First-principles data

BaBr9Cs3Mn2 in P-3m1 by r²SCAN+U+rVV10 → volume 35.7 Å³/atom
FO4SV in P-1 by r²SCAN+U → electrons per atom (filled shells, F 2p) 5.6, band centre from the valence band top (filled shells, F 2p) -5.23 eV
HNa3O in P21/m by r2SCAN → formation energy -0.86 eV/atom
CaS4Y3 in I4/mmm by r2SCAN → shear modulus 53.5 GPa, Young's modulus 134 GPa, Poisson ratio 0.25, density 4.22 g/cm³, hydrostatic bulk modulus 90.3 GPa, universal anisotropy index 1.3